Task: estimate the LDA result for hexagonal Zn$_{3}$LaPAs$_{2}$ in P$\bar{6}$m2 (constrained to the YZn$_{3}$PAs$_{2}$ lattice).
Answer: mean distance to the nearest neighbour 2.358 Å and mean distance from the La site to its 3 nearest neighbours 2.536 Å

Task: estimate the MACE-MPA-0 (machine-learned potential) result for tetragonal NaBa$_{4}$Bi$_{3}$O (sodium barium bismuth oxide) in I4/mcm.
Answer: shear modulus (Hill average) 14.73 GPa, Young's modulus (Hill average) 36.73 GPa, elastic constant C11 40.75 GPa, elastic constant C12 10.01 GPa, elastic constant C13 17.95 GPa and elastic constant C33 47.07 GPa

Task: estimate the PBEsol result for K2Na2OI2 in I4/mmm.
Answer: volume 30.4 Å³ per atom

Q: What does PBEsol give for wurtzite aluminum nitride (at a pressure of 9 GPa)?
A: The mean electron mass is 0.31 electron masses.

Task: estimate the PBEsol+D3(BJ) result for orthorhombic Li$_{3}$Ag$_{2}$F$_{5}$ (lithium silver fluoride) in Immm (under biaxial strain of +1.6% in the (001) plane).
Answer: hole mass (harmonic mean over directions) 2.485 m_e

Task: estimate the PET-MAD-S 1.6 (machine-learned potential) result for orthorhombic Mg$_{2}$PtO$_{4}$ (magnesium platinum oxide) in Imma ([001] axis strained uniaxially by -0.75%).
Answer: energy relative to the unstrained cell 0.191 meV/atom and uniaxial stress, positive in tension -0.711 GPa

Task: estimate the HSE06 result for cubic K$_{2}$SnCl$_{6}$ (potassium hexachlorostannate(IV)) in Fm$\bar{3}$m ([110] axis strained uniaxially by -1.2%).
Answer: calculated band gap 3.58 eV

Experimentally, Ni (Fm-3m) has a saturation moment per atom of 0.6 μB (bulk value).
Task: estimate the PBEsol result for cubic Ni (nickel) in Fm$\bar{3}$m (FM spin arrangement).
Answer: net moment 0.62 μB per atom

Task: estimate the PBEsol+D3(BJ) result for hexagonal CdSiN$_{2}$ in P$\bar{6}$m2.
Answer: energy of formation 0.88 eV per atom

Task: estimate the r²SCAN result for cubic AuK$_{2}$SbCl$_{6}$ in Fm$\bar{3}$m.
Answer: volume 29.5 Å³ per atom

Q: What does PBEsol give for C14 Mn$_{2}$Zr?
A: The net moment is 0.32 μB per atom.

Task: estimate the SevenNet-0 (machine-learned potential) result for rhombohedral MgInAlO$_{4}$ (magnesium indium aluminum oxide) in R3m (+2% [1$\bar{1}$00] uniaxial strain, lateral dimensions fixed) (remark: without LO-TO splitting).
Answer: top optical phonon 657 cm⁻¹